First-principles data

formula; system; theory; remark; result
amorphous InGaZnO_x (In/Ga/Zn molar ratio 2/2/1); "O atom (bonded to 1 In, 1 Ga and 1 Zn; 2.69 Å from the defect) at interstitial H (charge -1; as H on metal; nearest metals Ga at 1.8 Å, In at 1.9 Å, Ga at 2.8 Å, In at 3.1 Å and In at 3.3 Å)"; HSE06 on r2SCAN geometries; "such values missed their lab check; a learned potential made the glass; usually not the lowest form at this charge"; ¹⁷O quadrupole coupling C_Q (eQV_zz/h) 5.60 MHz
a-InGaZnO4 obtained at a quenching rate of 270 K ps⁻¹; O atom (bonded to 2 Ga and 1 Zn at 1.88 to 2.09 Å), defect-free, quenched sample 4; DFT (r2SCAN); "such values missed their lab check; a learned potential made the glass"; "¹⁷O quadrupole coupling C_Q (eQV_zz/h) -3.85 MHz; quadrupolar asymmetry 0.66"
amorphous InGaZnO_x (In/Ga/Zn molar ratio 4/1/1); "O atom (bonded to 2 In, 1 Ga and 1 Zn; 3.68 Å from the defect) at an O vacancy holding one H (charge +1; as H on metal; the missing O was bonded to 4 In; nearest metals In at 2.0 Å, In at 2.3 Å, In at 2.6 Å, In at 2.6 Å and In at 3.5 Å)"; LAK on r2SCAN geometries; "such values missed their lab check; a learned potential made the glass"; ¹⁷O quadrupole coupling C_Q (eQV_zz/h) -1.51 MHz
amorphous In-Ga-Zn oxide (In:Ga:Zn = 1:1:2); "O atom (of a hydroxyl; neighbours Zn at 2.13 Å (which has 4 O), In at 2.17 Å (5 O), In at 2.39 Å (5 O); H at 1.018 Å; 1.02 Å from the defect) at interstitial H (charge +1; as a hydroxyl; nearest metals In at 2.5 Å, Zn at 2.5 Å, In at 2.7 Å, In at 2.7 Å and Zn at 2.7 Å)"; DFT (r2SCAN); "such values missed their lab check; a learned potential made the glass"; "¹⁷O quadrupole coupling C_Q (eQV_zz/h) -2.66 MHz; quadrupolar asymmetry 0.26"
amorphous oxide of In and Ga in the atomic ratio 1:1; "O atom (bonded to 2 In and 1 Ga; 3.60 Å from the defect) at an O vacancy (charge +2; the missing O was bonded to 1 In and 2 Ga; nearest metals Ga at 2.3 Å, Ga at 2.3 Å, Ga at 2.6 Å, Ga at 2.8 Å and In at 3.1 Å)"; DFT (r2SCAN); "such values missed their lab check; a learned potential made the glass"; "¹⁷O quadrupole coupling C_Q (eQV_zz/h) 6.03 MHz; quadrupolar asymmetry 0.41"
amorphous InGaZnO_x (In/Ga/Zn molar ratio 5/1/6); "O atom (bonded to 1 In and 3 Zn; 3.89 Å from the defect) at interstitial H (charge +1; as a hydroxyl; nearest metals Zn at 2.3 Å, In at 2.4 Å, In at 2.5 Å, Zn at 2.6 Å and In at 3.0 Å)"; LAK on r2SCAN geometries; "such values missed their lab check; a learned potential made the glass"; ¹⁷O quadrupole coupling C_Q (eQV_zz/h) 1.90 MHz
amorphous oxide of Ga and Zn in the atomic ratio 2:1; "O atom (bonded to 1 Ga and 3 Zn; 2.96 Å from the defect) at an O vacancy (charge +2; the missing O was bonded to 1 Ga and 2 Zn; nearest metals Ga at 1.9 Å, Zn at 2.9 Å, Ga at 2.9 Å, Zn at 3.0 Å and Zn at 3.1 Å)"; DFT (r2SCAN); "such values missed their lab check; a learned potential made the glass"; "¹⁷O quadrupole coupling C_Q (eQV_zz/h) 4.61 MHz; quadrupolar asymmetry 0.84"
amorphous In-Ga-Zn oxide (In:Ga:Zn = 1:2:1); "O atom (bonded to 2 In and 1 Ga; 3.71 Å from the defect) at interstitial H (charge +1; as a hydroxyl; nearest metals In at 2.7 Å, Ga at 2.9 Å, In at 2.9 Å, Ga at 3.2 Å and Ga at 3.3 Å)"; LAK on r2SCAN geometries; "such values missed their lab check; a learned potential made the glass; includes a lasting rearrangement of the glass"; ¹⁷O quadrupole coupling C_Q (eQV_zz/h) 3.41 MHz